Calculated properties

- Ca<sub>3</sub>Mg<sub>4</sub> (space group P6<sub>3</sub>/m, No. 176): HSEsol D(E) averaged from about 0.4 eV below to about 0.4 eV above E<sub>F</sub> 0.625 states/eV per atom
- PtAgBi<sub>6</sub> (space group R-3, No. 148), gold at the silver position, 1 in 4: vdW-DF3-opt1 (remark: doubtful) D(E) averaged from about 0.4 eV below to about 0.4 eV above E<sub>F</sub> 0.485 states/eV per atom